Calculated properties

F- and NH-terminated amorphous Si3N4 (4.3 and 4.3 per nm², respectively), Al atom (bonded to 3 Cl, and to N of the surface) of intact adsorbed AlCl3, adsorbed at an areal density of 0.86/nm² by r2SCAN on r2SCAN+rVV10 geometries (remark: one small patch, and a learned potential made the glass; the surface is metastable, as it has a lower form) -> Bader atomic charge q(Al) in the electronic ground state 2.39 e, atoms-in-molecules (AIM) charge on Al with the core vacancy present and its charge counted 2.60 e, Bader electrons gained by the adsorbate upon core-hole creation (overestimates the charge transfer) 0.19
cleavage of the Si–C bond in Si(OH)3-CH3, a molecular model of low-k organosilicate glass, by the F⁻ ion in water, extra explicit waters: 4, etchant: 1 M, mechanism: associative by PBE0-D3(BJ)/SMD//B3LYP-D4 (remark: this method missed its lab check; the change with temperature is unreliable) -> per-bond log10 TST rate (rate in s⁻¹) for 1 M etchant at T = 80 °C -11.9
clean (110) face of InSb, reaction Sb(CH3)3(g) → Sb(CH3)2* + CH3* (dissociative adsorption; Sb(CH3)2 goes to the Sb atom and CH3 to the In atom) at two bonded surface atoms (bare In and bare Sb), surface supercell of 1.80 nm² by r2SCAN+rVV10 -> new Sb-Sb bond length in the product 2.84 Å, C-In bond length of the newly formed bond in the product 2.18 Å
ZrSiO4 [I41/amd], vacancy of O next to interstitial H, charge -3, atom: Si with 3 O at 1.74 to 1.77 Å and 1 H at 1.76 Å, 1.3 Å from the defect by HSE06 ΔSCF on r2SCAN geometries (remark: such values missed their lab check; the frozen core may make Si's shifts 10 to 20% too large) -> Si 2p core-level shift relative to the perfect crystal -2.93 eV
amorphous In-Ga-Zn oxide (In:Ga:Zn = 1:4:1), O atom (neighbours Ga at 1.85 Å (which has 4 O), Ga at 1.86 Å (4 O), In at 2.23 Å (5 O); 2.84 Å from the defect) at an O vacancy holding one H (charge +1; as H on metal; the missing O was bonded to 1 In and 2 Ga; nearest metals Ga at 2.1 Å, In at 2.5 Å, Ga at 2.6 Å, Ga at 3.2 Å and Ga at 3.4 Å) by HSE06 on r2SCAN geometries (remark: such values missed their lab check; a learned potential made the glass) -> oxygen-17 quadrupolar coupling C_Q 6.21 MHz, electric-field-gradient (EFG) asymmetry η 0.19
otherwise clean GaN(10-10), reaction B(C2H5)3(g) + NH2* → NH(B(C2H5)2)* + C2H6(g) (exchange with a surface group; the two bonds swap partners) at a surface Ga atom, a neighbouring N bears H, 1.32 nm² cell by r2SCAN+rVV10 -> zero-point contribution to the activation energy from an intermediate -0.14 eV, ZPE correction to the apparent activation barrier, measured from the separated reactants -0.05 eV, zero-point energy correction to the adsorption energy before reaction 0.09 eV, zero-point correction to ΔE_rxn, from the separated reactants to the separated products 0.02 eV
α-Al2O3 [R-3c], Cr on Al's site, charge +1, spin 1, about C1 symmetry, nucleus: O with 1 Cr at 1.87 Å and 3 Al at 1.88 to 2.01 Å, 1.87 Å from the atom with the most spin by r2SCAN on HSE06 geometries -> ¹⁷O nuclear quadrupole coupling e²Qq/h -2.72 MHz, spin-up minus spin-down electron count in the atom's Voronoi cell 0.024 electrons
CHCHCCHCCH* dissociation to CHCHCCHCC* + H* at the (100) surface of iridium by harmonic transition-state theory on RPBE//rev-vdW-DF2 -> log10 of the forward rate constant in s⁻¹ at 200 °C 4.1, log10 of the forward rate constant in s⁻¹ at 300 °C 5.7, log10 of the forward rate constant in s⁻¹ at 400 °C 6.9, log10 of the site-normalized backward rate constant in s⁻¹ at unit coverages, 300 °C 6.4
amorphous indium gallium zinc oxide with an atomic ratio of In:Ga:Zn = 3:2:1, O atom (of a hydroxyl; neighbours Ga at 1.92 Å (which has 4 O), In at 2.17 Å (6 O), In at 2.46 Å (6 O); H at 0.998 Å; 1.0 Å from the defect) at interstitial H (charge +1; as a hydroxyl; nearest metals Ga at 2.5 Å, In at 2.6 Å, Ga at 2.6 Å, In at 2.7 Å and In at 2.8 Å) by r2SCAN meta-GGA (remark: not checked against measurements; a learned potential made the glass; without the cell's charged background, about 0.2 eV higher per unit of positive charge; with the core hole its sign may differ) -> O 1s binding energy shift in the initial-state approximation, relative to the O mean in the pristine film 0.82 eV, O 1s binding energy shift in the initial-state approximation, relative to the same atom without the defect 1.45 eV
zinc oxide ZnO, nearest-neighbor N_O–Ga_Zn pair, charge 0, Cs symmetry, local vibrational mode: the 2nd highest of 4 by RPBE at r2SCAN's lattice (remark: its lab check passed, but had no case like this; may lie within the host's longitudinal optical band) -> ν_harm 610 cm⁻¹
reaction Mo(CH2CHCH2)Cp(CO)2* → Mo(CH2CCH2)Cp(CO)2* + H* on Mo(321) precovered with 1.8 (Cp) per nm², A = 1.67 nm² by harmonic transition-state theory on RPBE//rev-vdW-DF2 (remark: may be too fast, as any rise to the separated fragments isn't counted) -> decadic logarithm of the reactive sticking coefficient at 300 °C in the absence of blocking by the layer -3.7
HfSiO4 [I41/amd], Al on Si's site next to a vacancy of O, charge 0, Cs symmetry by r2SCAN meta-GGA -> ⟨d(Al–O)⟩ over 3 O neighbors of the defect Al 1.720 Å, total spin moment m_spin 1 μB
monoclinic HfO2 (P21/c) alloyed with Al and P at 3.12% and 3.12% of the metal sites, respectively, fully relaxed, single Hf30AlPO64 SQS by r2SCAN+rVV10 (remark: not checked against measurements) -> average high-frequency dielectric constant ε_∞ 4.48
aqueous [TeO(C2H5NO2)(OH)2], seesaw, singlet, ligand bound by 1 carboxyl O, protonated at amine N; ligand, in any protonation state: glycinate by B3LYP-D4/C-PCM with no outer waters -> O–H bond length for the most positively charged H 0.975 Å, zero-point energy (ZPE) 290.5 kJ mol⁻¹, number of atoms coordinated to Te 4
amorphous Zn2SiO4, reaction Zn-O + HF → Zn-F + H-O of one molecule with one Zn-O bond, at one 1.95 Å bond picked as typical, with the attacked Zn bonded to 4 O, and the leaving O to 1 Si and 2 Zn at angles of 109° and 135° to the bond by rev-vdW-DF2 on r2SCAN+rVV10 geometries (remark: not checked against measurements; a learned potential made the glass; the search is unsure in glasses with a metal) -> encounter complex energy relative to the infinitely separated molecule and glass -0.14 eV
one S atom on unsupported pristine monolayer MoS2 in the 1H phase by r2SCAN+rVV10 (remark: r2SCAN+rVV10 missed the one such barrier measured; bonds of the sheet break open; the guest pulls one of the sheet's atoms from its place; the atom probably desorbs more easily than it passes; changing places with one of the sheet's atoms may be far easier) -> energy barrier for passing through the sheet from the landing site 5.58 eV
polar orthorhombic HfO2 [#29], nearest-neighbor H_i–Ti_Hf pair, charge -3, spin 1, about C1 symmetry, nucleus: Hf with 7 O at 2.04 to 2.28 Å, 3.51 Å from the atom with the most spin by PBEsol on HSE06 geometries (remark: the electron may be partly the host's own) -> spin-up minus spin-down electron count in the atom's Voronoi cell 0.006 electrons
a single W adatom on Ru(0001) with Ir in a quarter of its top layer by RPBE (remark: the same calculation in r2SCAN+rVV10 missed its lab check on metal adatoms; the added element's arrangement is assumed) -> E_b of the adatom relative to the free atom (negative = bound) -6.236 eV
low-density a-InGaZnO4 model with ρ = 5.24 g·cm⁻³, nearest metal to an H on metal at an O vacancy holding one H (charge -1; with two electrons trapped on metals) by r2SCAN meta-GGA (remark: such values missed their lab check; a learned potential made the glass; some sites may ionize in a larger cell; most sites are probably less stable than at charge +1) -> zinc-67 quadrupolar coupling magnitude C_Q averaged across 12 sites where the atom is zinc 25.7 MHz, unsigned ⁶⁷Zn QCC (C_Q), min. over 12 Zn sites 13.3 MHz, maximum absolute nuclear quadrupole coupling constant C_Q of zinc-67 among 12 sites where that atom is zinc 51.8 MHz, site-to-site variation in the absolute ⁶⁷Zn quadrupole coupling constant C_Q (1σ, 12 zinc sites) 11.4 MHz, site-averaged ⁶⁷Zn quadrupolar coupling magnitude abs(C_Q) over 3 sites bonded to 2 O and 1 H 30.7 MHz, site-averaged ⁶⁷Zn quadrupolar coupling magnitude abs(C_Q) over 9 sites bonded to 3 O and 1 H 24.0 MHz
the gas-phase reaction WOCl4(NCMe) → WOCl4 + MeCN, NCMe: acetonitrile by a collision-limit estimate on ωB97M-V//PBE0-D3(BJ) (remark: not checked against measurements) -> log10 of an upper bound on the high-pressure rate constant in s⁻¹ at 200 °C 10.4, log10 of an upper bound on the high-pressure rate constant in s⁻¹ at 300 °C 11.6, log10 of an upper bound on the high-pressure rate constant in s⁻¹ at 400 °C 12.5
substitutional La on the Mo site in amorphous Mo2C, averaged over sites by RPBE on r2SCAN geometries (remark: not checked against measurements; a learned potential made the glass) -> E_sub (vs. bulk La and bulk Mo) 2.38 eV
a-SiO2 surface at a coverage of 4.1 OH/nm², band of the antisymmetric Si-O stretch of O bonded to two Si (mixed with the Si-O stretch of OH bonded to Si; bend of OH bonded to Si; the lower in wavenumber of 2 such; 2 modes per cell) at the reacting site after the step O-H* + O-Si(nPr)Cl2* → (O)2Si(nPr)Cl* + HCl (earlier: Si(nPr)Cl3 binds at O-H and loses Cl as HCl), simulation cell of 1.5 nm² by DFT (PBEsol) (remark: such values missed their lab check in r2SCAN+rVV10; one small patch, and a learned potential made the glass; the product may have lower forms) -> intensity-weighted band center in the harmonic approximation 929 cm⁻¹
the product complex of the gas-phase ligand exchange W((CH3)3CN)2(N(CH3)2)2 + Si2H6 → WH((CH3)3CN)2(N(CH3)2) + CH3N(CH3)SiH2SiH3, singlet by ωB97M-V//ωB97X-D3(BJ) (remark: not checked against measurements) -> ΔH(298 K) relative to separated reactants -9.2 kJ mol⁻¹
isolated Pt adatom on W(211) by DFT (PBEsol) (remark: the same calculation in r2SCAN+rVV10 missed its lab check on barriers) -> minimum activation energy for surface diffusion by hopping 0.454 eV